Computed values

compound, symmetry, system, theory, result
TaPt2Pd, "Pmmn, #59", +0.8% biaxial strain in the (001) plane, r2SCAN meta-GGA, V/N 15.6 Å^3/atom
Ga5Al3PSb7, "Pmm2, #25", -, r2SCAN meta-GGA, mass per unit volume 4.883 g/cc; average nearest-neighbor distance 2.589 Å; lattice parameter a 4.288 Å; unit-cell parameter b 8.593 Å; c 12.12 Å; mean distance between the phosphorus site and the 4 closest atoms 2.461 Å
C4H3BrN2, P21/c, at 1 GPa, r²SCAN+D3(BJ), largest H–ligand distance in the first coordination shell 1.086 Å; dilatation ΔV/V -6.991 %
MgCdY6Si4, "P4/mmm, #123", -, MS-PBEl, density of states within about 0.4 eV of the Fermi energy 0.750 states/eV per atom
Pb3O4, "Pbam, #55", -, HSEsol+SOC, CBM effective mass 0.45 m₀
GeBiSbTe4, -, two-dimensional structure, DFT (PBEsol), CBM effective mass 0.10 m₀
Ti3Pd2PtIn3, P-62m, -, DFT (PBEsol), V/N 17.2 Å^3/atom
FePd5Sb, "P4/mmm, #123", -, DFT (PBEsol), ΔE_f -0.23 eV atom⁻¹